First-principles data

crystal & symmetry & system & method & result & expt. \\
\hline
GSO (gadolinium oxyorthosilicate) & - & Gd_Si–Si_Gd double antisite, charge: 0 & DFT (r2SCAN) & antisite pair formation energy (nearby sites) 4.93 eV & - \\
Na4HgP2 & R-3m & P on Hg's site & r²SCAN+rVV10 with HSE06 band edges & N_unpaired (q = +1) 0.00; N_unpaired (q = 0) 1; N_unpaired (q = -1) 0.00 & - \\
Bi4Ta2O11 & #2 & - & DFT (r2SCAN) & Ta–O nearest-neighbor distance 1.91 angstrom; Bi–O nearest-neighbor distance 2.08 angstrom & - \\
tetradymite (Bi2Te2S) & R-3m & - & r²SCAN+rVV10 & E_above_hull 0.0 meV per atom; cohesive energy of the solid 2.98 eV per atom; crystallographic density D_x 7.34 g/cm³; E_form (SOC) -0.252 eV per atom & density 7.3 g/cm³ (tetradymite) \\